{"compound": "Ba3NbO9TaTi", "space_group": "P3m1", "method": "SevenNet-l3i5 (machine-learned potential)", "volume [Å³ per atom]": 14.0}